First-principles data

formula & symmetry & system & method & remark & result \\
\hline
orthorhombic disodium tellurite & Pma2 & under uniaxial strain of +0.75% in the [100] direction & RPBE & - & directional harmonic mean hole mass ⟨1/m_h*⟩⁻¹ 1.880 m_e \\
orthorhombic WMoO6 & Cmm2 & - & DFT (PBEsol) & doubtful & directional harmonic mean hole mass ⟨1/m_h*⟩⁻¹ 1.600 m_e \\
orthorhombic yttrium orthoaluminate & Imma & under uniaxial strain of -2.25% in the [100] direction & DFT (r2SCAN) & doubtful & directional harmonic mean hole mass ⟨1/m_h*⟩⁻¹ 1.767 m_e \\
orthorhombic Ba3ZrTi2O9 & Cmm2 & ε_biax = +1.6% in the (100) plane & DFT (PBEsol) & doubtful & directional harmonic mean hole mass ⟨1/m_h*⟩⁻¹ 1.255 m_e \\
SnSiC2 & P-6m2 & - & rSCAN & - & directional harmonic mean hole mass ⟨1/m_h*⟩⁻¹ 0.619 m_e \\
monoclinic W4SeS7 & Cm & (100) in-plane biaxial strain of -3%, no out-of-plane cell relaxation & r²SCAN+rVV10 & - & directional harmonic mean hole mass ⟨1/m_h*⟩⁻¹ 0.784 m_e \\
orthorhombic PbSrTi2O6 & Amm2 & - & TPSS & doubtful & directional harmonic mean hole mass ⟨1/m_h*⟩⁻¹ 1.394 m_e \\
tetragonal BST50 & P4/mmm & ε_biax = +2.4% in the (100) plane & revPBE & doubtful & directional harmonic mean hole mass ⟨1/m_h*⟩⁻¹ 1.250 m_e \\
rhombohedral Ga3AlO6 & R3 & ε_biax = -1.5% in the (0001) plane & DFT (PBE) & - & directional harmonic mean hole mass ⟨1/m_h*⟩⁻¹ 1.404 m_e; E_strain 6.772 meV/atom; average in-plane normal stress (+ tensile, − compressive) -7.217 GPa \\
rhombohedral In2PI & R3m & P = 0.5 GPa & PBE+D3(BJ) & - & directional harmonic mean hole mass ⟨1/m_h*⟩⁻¹ 0.426 m_e \\
MgZn2O3 & P63mc & at 6 GPa & DFT (r2SCAN) & - & directional harmonic mean hole mass ⟨1/m_h*⟩⁻¹ 1.076 m_e \\
tetragonal NaH2N & P42/ncm & - & DFT (r2SCAN) & doubtful & directional harmonic mean hole mass ⟨1/m_h*⟩⁻¹ 2.710 m_e \\
SnSi5C6 & P3m1 & - & DFT (LDA) & - & directional harmonic mean hole mass ⟨1/m_h*⟩⁻¹ 0.624 m_e \\
matlockite-type BaFI & P4/nmm & -2.25% uniaxial strain along [110], other dimensions held & PBE+D3(BJ) & doubtful & directional harmonic mean hole mass ⟨1/m_h*⟩⁻¹ 0.885 m_e \\
AsF5 & P63/mmc & - & optB88-vdW & doubtful & directional harmonic mean hole mass ⟨1/m_h*⟩⁻¹ 7.227 m_e \\
monoclinic La2BiAlO6 & C2/m & - & DFT (PBEsol) & - & directional harmonic mean hole mass ⟨1/m_h*⟩⁻¹ 2.041 m_e \\